Simulation summary

DFT (PBE) run on TiAl3-type InPd₃ (100) surface (I4/mmm, no. 139), thickness t = 8.2 Å finished: calculated bandgap energy = 0.0 eV